Calculated properties

With PBEsol's bands and phonons, by Fröhlich's formula, we obtain for Y$_2$CBr$_2$ [#164] a Fröhlich parameter max(α$_e$, α$_h$) of 1.8.